Computed values

Sc3Si5 (P31m, #157) was studied in rMS-RPBEl, where its electronic density of states near the Fermi level (within about 0.4 eV) equals 0.347 states/eV per atom.
Ca6Si2SO (C2/m) was studied in AM05, where its electron effective mass m* equals 0.23 m_e.
Within PET-OMAD-S (machine-learned potential), the neutral Cu vacancy in CuHfPd (P4/nmm, #129) (supercell size: 24 atoms, reference: pure elements) is found to have an E_f of 1.35 eV.
The neutral W vacancy (next to 8 Pt and 4 W) in PtW (Amm2, #38) (36-atom supercell, Pt-rich conditions) was studied in PET-OMAD-S (machine-learned potential), where its E_f equals 2.20 eV.
Within PBEsol, the (10-10) surface plane of AlCaCu2 (P63/mmc, #194) (7.3 Å thick) is found to have an electronic density of states near the Fermi level (within about 0.2 eV) of 0.603 states/eV per atom.
Within SCAN+rVV10, Mo substituting for Al in zinc-blende AlP (F-43m) (1 in 27) (remark: doubtful: the moment doesn't fit the electron count, so bands are partly filled on this k-mesh) is found to have a cell spin magnetic moment of 2.75 μ_B and a largest on-site spin moment of 1.971 μ_B.
The (110) surface plane of MoPt4W (P4/mmm, #123) (3.9 Å thick) was studied in PBEsol, where its surface energy equals 2.72 J m-2.
Al2Co2Cu3 (R3m, #160) was studied in EAM (force field), where its elastic stiffness coefficient c44 equals 25.77 GPa, its Poisson's ratio (Hill) equals 0.340, its aggregate compressional wave velocity VP equals 4.331 km s⁻¹, its transverse sound velocity vt of the polycrystalline aggregate equals 2.134 km s⁻¹ and its θD from elastic constants equals 303.9 K.
Within AM05, the neutral Si vacancy (site 3 of 5) in Ge5Si7 (P2, #3) (48-atom supercell, Ge-rich conditions) (remark: doubtful: it includes the strain energy of another functional's geometry) is found to have an E_f of 2.86 eV.
The (001) surface plane of Cu6NiPt5 (Immm, #71) (5.7 Å thick) was studied in r2SCAN (remark: doubtful), where its electronic density of states near the Fermi level (within about 0.2 eV) equals 0.706 states/eV per atom.
Within PBEsol, a neutral In-on-Ca antisite in Ca3CoIn3Sn2 (P-62m) (27-atom cell) is found to have an electronic density of states near the Fermi level (within about 0.4 eV) of 0.408 states/eV per atom.
An Ag atom occupying an Y lattice site in scheelite-type O4VY (substituted fraction x = 1/4) was studied in LDA+U, where its cell spin magnetic moment equals 2.001 μ_B and its largest on-site spin moment equals 0.595 μ_B.
Within PBEsol, Ag2MgSrZn2 (P-3m1, #164) is found to have an atomic volume of 21.0 Å^3/atom.
The (100) surface plane of C2GeSi (Ama2, #40) (10.6 Å thick) was studied in PBEsol, where its workfunction equals 4.86 eV.
Within WC, the neutral S vacancy (site 1 of 3) in CaPb4S5 (Immm, #71) (supercell size: 30 atoms, reference: pure elements) (remark: doubtful: it includes the strain energy of another functional's geometry) is found to have an E_f of 2.97 eV.
Within vdW-DF3-opt2, half-Heusler BiCoZr is found to have an atomic volume of 19.6 Å^3/atom.
Within r2SCAN+rVV10, BeCdSeTe3Zn2 (Cm, #8) (remark: doubtful: it includes the strain energy of another functional's geometry) is found to have an E_form of -0.52 eV per atom.
Within PBEsol+DMFT, MnPt2Ta (P4/mmm, #123) is found to have a long-time d-shell moment in the paramagnet (maximum over sites) of 2.095 μ_B and a maximum equal-time d-shell moment of 2.747 μ_B.
The (100) surface of RuIr5 (Cmmm) (3.8 Å film) was studied in rMS-RPBEl, where its workfunction equals 5.50 eV.
Within LDA, a sheet of Cl4MoOTl (C2, #5) (2 layers thick) (remark: doubtful) is found to have a workfunction of 6.01 eV.
Within PBEsol, the (110) surface plane of AlCo2Ti3 (P4/mmm, #123) (8.0 Å thick) is found to have an electronic density of states near the Fermi level (within about 0.2 eV) of 0.885 states/eV per atom and a largest on-site spin moment of 0.000 μ_B.
Cd substituting for Ga in BaMgGa (P4/nmm) (1 in 8) was studied in LDA, where its electronic density of states near the Fermi level (within about 0.4 eV) equals 0.713 states/eV per atom.
Within rVV10, the (001) surface plane of MgO5Si2 (Cmcm, #63) (19.2 Å thick) (remark: doubtful: it includes the strain energy of another functional's geometry) is found to have a surface energy of 0.87 J m-2.
Within r2SCAN, the neutral Na vacancy (site 1 of 2) in CdCl6Na2Pb (R3, #146) (supercell of 30 atoms) is found to have a mean outward NN displacement Δr around the defect of 0.081 angstrom and a largest displacement magnitude among host-lattice atoms of 0.308 angstrom.